- (2×1)-reconstructed Si(100) surface with one H per dimer atom, of which 6.8 per nm² are then replaced with Br, recoil ejection of SiBr from the surface, 1.18 nm² cell, 0 K, one simulation of a 16.44 eV kick along the outward normal to the whole SiBr unit, which is anchored by 3 Si-Si bonds and whose Si sits 2.10 Å below the top atom: r2SCAN molecular dynamics greatest force pulling the SiBr back 4.71 eV/Å, rise of the SiBr at the greatest force 1.28 Å, angle of its flight from the normal (as the SiBr comes clear) 7 degrees, kinetic energy of its lateral motion (as the SiBr comes clear) 0.09 eV, kinetic energy of its rotation and vibration (as the SiBr comes clear) 0.25 eV, kinetic energy of the slab (as the SiBr comes clear) 0.94 eV